Calculated properties

r2SCAN+rVV10 run on Ni7Ag [Fm-3m, cubic] finished: magnetic moment per atom = 0.61 μB/atom
LDA+SOC run on Co4CuIn [F-43m, cubic], ↑↑ spin arrangement finished: DOS within ~0.2 eV of EF = 1.524 states/eV per atom, maximum site-projected spin moment = 1.460 μB, largest single-atom μ_orb (magnitude) = 0.086 μB
r2SCAN run on Ag2CuIn2 [I4mm, tetragonal] finished: computed band gap = 0.00 eV
MS0 run on SnClF3 [Cmcm, orthorhombic], at p = 3 GPa finished: harmonic average of the effective mass of holes over crystal directions = 3.422 mₑ
HSE06 run on Cr2O [Pbcn, orthorhombic] finished: V/N = 9.4 A^3/atom
PBEsol run on Ta5Mn4Co [P4/mmm, tetragonal] finished: formation enthalpy = -0.24 eV per atom
PET-OMat-S (machine-learned potential) run on Fe2AgSe2 [I4/mmm, tetragonal] (remark: without LO-TO splitting) finished: highest Γ-point phonon frequency = 283 cm^-1
PET-OMAD-S (machine-learned potential) run on CaZrN2 [R-3m, rhombohedral] finished: single-crystal elastic constant C44 = 115.8 GPa, Poisson's ratio (Voigt–Reuss–Hill average) = 0.191, speed of sound (longitudinal, polycrystalline) = 8.094 km s⁻¹, transverse elastic wave velocity in the polycrystal = 5.004 km s⁻¹, θD from elastic constants = 699.1 K
MACE-MPA-0 (machine-learned potential) run on Ni3S [C2/m, monoclinic], under +1.8% shear between [010] and [100] finished: energy relative to the unstrained structure = 0.620 meV atom⁻¹, shear stress τ = 0.920 GPa
PET-MAD-S 1.6 (machine-learned potential) run on AgCuBi [I4/mmm] finished: lowest q = 0 optical phonon frequency ν_opt (minus sign if imaginary) = 43.23 cm^-1
MACE-MPA-0 (machine-learned potential) run on MgRuAgIn [P-42m] finished: K0 = 102 GPa
HSE06@PBE run on IrTe6Br3 [R-3c], +1.5% uniaxial strain along [0001], other dimensions held finished: computed direct band gap = 1.706 eV
r2SCAN run on Ag4InSn2Sb [I4/mmm, tetragonal] finished: formation enthalpy = 0.21 eV per atom
PBEsol run on high-temperature cubic Ni3Sn (remark: doubtful: the cell is unstable against strain in DFT) finished: single-crystal elastic constant C11 = 174.4 GPa, single-crystal elastic constant C12 = 193.6 GPa, single-crystal elastic constant C44 = 110.2 GPa
HSE06 run on cubic KCdF3, lattice parameters set to RbCdF3 values finished: effective mass of electrons = 0.47 mₑ
PBEsol run on La2FeAlO6 [C2/m, monoclinic], (001)-plane biaxial strain: +3% (remark: doubtful) finished: harmonic average of the effective mass of holes over crystal directions = 1.730 mₑ
PBEsol run on Ti5MoFe6 [Immm], +2.4% uniaxial strain along [100] finished: d_max from Fe to its first coordination shell = 2.569 Å, mean ε_trans = -0.764 %
MACE-MPA-0 (machine-learned potential) run on ZrCoZn5 [P4/mmm], -1.6% biaxial strain in the (001) plane finished: energy relative to the unstrained structure = 2.751 meV atom⁻¹, average in-plane stress (σxx + σyy)/2 (tensile > 0) = -1.738 GPa
r2SCAN run on CaSnC2O6 [R-3, rhombohedral] finished: harmonic average of the effective mass of holes over crystal directions = 2.579 mₑ
PET-OMat-S (machine-learned potential) run on Pu3Al [P4mm, tetragonal], (001)-plane biaxial strain: +1.2% finished: V/N = 21.3 A^3/atom
rVV10 run on TaMo2Te6 [C2/m, monoclinic] finished: formation enthalpy = -0.16 eV per atom
SCAN0 run on Na2CAs2 [I4/mmm, tetragonal] finished: computed direct band gap = 2.217 eV, median energy of optical transitions = 3.860 eV
rev-vdW-DF2 run on SeS2 [P63/mmc] finished: formation enthalpy = 0.40 eV per atom
PBEsol run on YGeSi [Cmcm, orthorhombic] finished: K0 = 84 GPa
PET-MAD-S 1.6 (machine-learned potential) run on BiO2 [C2/c, monoclinic], (001) plane strained biaxially by +3%, remaining dimensions unchanged finished: energy relative to the unstrained structure = 15.92 meV atom⁻¹, average in-plane stress (σxx + σyy)/2 (tensile > 0) = 5.444 GPa
r2SCAN run on V4Co5Sb5 [I-4, tetragonal] finished: harmonic average of the effective mass of holes over crystal directions = 1.622 mₑ
LDA run on VRu5 [Cmmm, orthorhombic] finished: DOS within ~0.2 eV of EF = 1.099 states/eV per atom
r2SCAN run on Na2LiSbSe4 [I-4, tetragonal], lattice parameters set to Na2LiPSe4 values finished: effective mass of electrons = 0.64 mₑ
PET-OMat-S (machine-learned potential) run on Pb2NiF6 [P-3m1, trigonal] finished: lowest q = 0 optical phonon frequency ν_opt (minus sign if imaginary) = -127.9 cm^-1
r2SCAN run on Ni4Te3SO4 [I4mm, tetragonal], spins antiparallel between neighbouring (110) planes (remark: doubtful: it includes the strain energy of another functional's geometry) finished: ΔE relative to the ferromagnetic (FM) start = -25.58 meV per Ni atom
PET-OMAD-S (machine-learned potential) run on NbAl6 [C2/m, monoclinic] finished: V/N = 16.4 A^3/atom
LDA+SOC run on He [Im-3m, cubic] finished: computed band gap = 17.04 eV